Computed values

- cubic ruthenium monosilicide (RuSi) in Pm-3m, interstitial O atom, energetically most favorable site, gaseous O2 as the O reservoir: RPBE on rescaled r2SCAN geometries (remark: not checked against measurements) solution energy without ZPE correction 1.99 eV, solution energy including r2SCAN zero-point energy 2.02 eV
- NiAl in Pm-3m, F trapped at a vacancy of Al, F next to 2 Al, one Ni atom moved from its own site to a site of Al, including the vacancy's formation, F taken from F2 gas, removed Al referred to the pure element: RPBE on rescaled r2SCAN geometries (remark: not checked against measurements) solution energy without ZPE correction 0.57 eV, solution energy including r2SCAN zero-point energy 0.58 eV
- porous carbon-doped oxide (SiCOH) with a methyl-to-silicon ratio of 2:3 (Si27C18O45H54 supercell), one CH4 molecule, energetically preferred site in one glass model, centered 2.91 Å from the nearest atom of the unperturbed network, closest approach H–H at 2.51 Å: PBE0-D3(BJ) on r2SCAN+rVV10 geometries (remark: not checked against measurements; the glass is a bond-switching model) energy of solution from the gas phase (negative if energetically favourable) -0.25 eV
- hexagonal tungsten monocarbide (WC) in P-6m2, interstitial Mo atom: optB86b-vdW on r2SCAN geometries (remark: not checked against measurements) E_sol(Mo) vs. bulk Mo 11.01 eV
- an extra Al atom in amorphous TaN, relaxed from the largest voids, mean over sites: PBEsol on r2SCAN geometries (remark: not checked against measurements; a learned potential made the glass) insertion energy relative to bulk Al 0.26 eV
- interstitial W in amorphous Ru50Ta50, relaxation started from the biggest holes in the network, averaged over sites: RPBE on r2SCAN geometries (remark: not checked against measurements; a learned potential made the glass) insertion energy relative to bulk W 0.92 eV
- amorphous Al2O3, one H2 molecule, at one cell's lowest site, centred 2.5 Å from the nearest atom of the undisturbed glass, closest contact H to O 2.28 Å: r2SCAN on r2SCAN+rVV10 geometries (remark: not checked against measurements; a learned potential made the glass) energy of solution from the gas phase (negative if energetically favourable) 0.29 eV
- cubic iridium (Ir) in Fm-3m, P bound to a monovacancy, P coordination: 12 Ir, incl. E_f(vacancy), P source: P2 gas: r²SCAN (remark: not checked against measurements) solution energy without ZPE correction 0.31 eV, zero-point-corrected energy of solution ΔE_sol 0.31 eV
- hydrogenated amorphous carbon (a-C:H, 36 at.% H, C96H54 cell), one N2 molecule, energetically preferred site in one glass model, centered 2.67 Å from the nearest atom of the unperturbed network, closest approach N–H at 2.53 Å: rev-vdW-DF2 on r2SCAN+rVV10 geometries (remark: not checked against measurements; the glass is a bond-switching model; for the intact gas, which may also react with the glass) energy of solution from the gas phase (negative if energetically favourable) -0.29 eV
- Si2N2O in the amorphous state, one N2 molecule, energetically preferred site in one glass model, centered 3.21 Å from the nearest atom of the unperturbed network, closest approach N–O at 3.08 Å: PBE0-D3(BJ) on r2SCAN+rVV10 geometries (remark: not checked against measurements; a learned potential made the glass; for the intact gas, which may also react with the glass) energy of solution from the gas phase (negative if energetically favourable) -0.32 eV
- Ta4N3 in I4/mmm, Al on Ta's site, an ordered alloy, the lowest of the inequivalent sites: optB86b-vdW on r2SCAN geometries (remark: not checked against measurements) solution energy of Al relative to bulk Al and bulk Ta 0.85 eV
- Si4O5N2 in the amorphous state, one NO molecule, energetically preferred site in one glass model, centered 2.6 Å from the nearest atom of the unperturbed network, closest approach N–O at 2.75 Å: rev-vdW-DF2 on r2SCAN+rVV10 geometries (remark: not checked against measurements; a learned potential made the glass; the search can miss sites where the gas takes an electron or reacts) energy of solution from the gas phase (negative if energetically favourable) -0.24 eV
- hexagonal molybdenum monophosphide (MoP) in P-6m2, Cu atom occupying a Mo lattice site, chemical potentials bounded by the elemental phases or spontaneous vacancy formation, competing compounds not considered: optB86b-vdW on r2SCAN geometries (remark: not checked against measurements) dissolution energy of Cu from bulk Cu (Mo-rich) 2.36 eV, dissolution energy of Cu from bulk Cu (P-rich) 0.99 eV
- orthorhombic titanium disilicide (TiSi2) in Fddd, Sn atom occupying a Si lattice site, chemical potentials bounded by the elemental phases or spontaneous vacancy formation, competing compounds not considered: optB86b-vdW on r2SCAN geometries (remark: not checked against measurements) dissolution energy of Sn from bulk Sn (Ti-rich) 0.47 eV, dissolution energy of Sn from bulk Sn (Si-rich) 1.30 eV
- cubic scandium trialuminide (Al3Sc) in Pm-3m, chlorine trapped by the scandium vacancy, Cl uptake from HCl with H2 evolution, at a site bordered by 12 Al, counting the cost of creating the vacancy by moving one Sc to its elemental phase: r²SCAN (remark: not checked against measurements) solution energy without ZPE correction 4.26 eV, zero-point-corrected energy of solution ΔE_sol 4.24 eV
- NbN in P-6m2, Si on Nb's site: r²SCAN (remark: not checked against measurements) solution energy of Si relative to bulk Si and bulk Nb 4.48 eV
- cubic rhodium aluminide (RhAl) in Pm-3m, interstitial B atom, most stable position, B coordination: 2 Rh + 4 Al, B precursor: B2H6, by-product: H2: r²SCAN (remark: not checked against measurements) solution energy without ZPE correction 4.16 eV, zero-point-corrected energy of solution ΔE_sol 3.84 eV
- Al2SiO5 in the amorphous state, one H2 molecule, energetically preferred site in one glass model, centered 2.37 Å from the nearest atom of the unperturbed network, closest approach H–O at 2.27 Å: r2SCAN on r2SCAN+rVV10 geometries (remark: not checked against measurements; a learned potential made the glass) energy of solution from the gas phase (negative if energetically favourable) -0.09 eV
- borophosphosilicate glass with a 3:2:14 molar ratio of boron to phosphorus to silicon (model composition Si28B6P4O75), one N2 molecule, energetically preferred site in one glass model, centered 2.82 Å from the nearest atom of the unperturbed network, closest approach N–O at 2.91 Å: rev-vdW-DF2 on r2SCAN+rVV10 geometries (remark: not checked against measurements; the glass is a bond-switching model) energy of solution from the gas phase (negative if energetically favourable) -0.16 eV
- hexagonal molybdenum monocarbide (MoC) in P-6m2, Cu atom occupying a Mo lattice site, chemical potentials bounded by the elemental phases or spontaneous vacancy formation, competing compounds not considered: r²SCAN (remark: not checked against measurements) dissolution energy of Cu from bulk Cu (Mo-rich) 4.16 eV, dissolution energy of Cu from bulk Cu (C-rich) 3.73 eV
- hexagonal tantalum disilicide (TaSi2) in P6_222, Au atom occupying a Si lattice site: optB86b-vdW on r2SCAN geometries (remark: not checked against measurements) solution energy of Au relative to bulk Au and bulk Si 1.35 eV
- orthorhombic titanium monosilicide (TiSi) in Pnma, fluorine trapped by the titanium vacancy, F neighboring 3 Ti and 3 Si, vacancy creation included, reference states: F2(g) for added F, elemental titanium for removed Ti: r²SCAN (remark: not checked against measurements) solution energy without ZPE correction 1.41 eV, zero-point-corrected energy of solution ΔE_sol 1.43 eV
- TaC in Fm-3m, Ag on Ta's site, rich limits set by the pure elements or spontaneous vacancies, ignoring other compounds: PBEsol on r2SCAN geometries (remark: not checked against measurements) dissolution energy of Ag from bulk Ag (Ta-rich) 4.90 eV, dissolution energy of Ag from bulk Ag (C-rich) 4.47 eV
- NiSi in Pnma, Al on Ni's site: RPBE on r2SCAN geometries (remark: not checked against measurements) solution energy of Al relative to bulk Al and bulk Ni 2.08 eV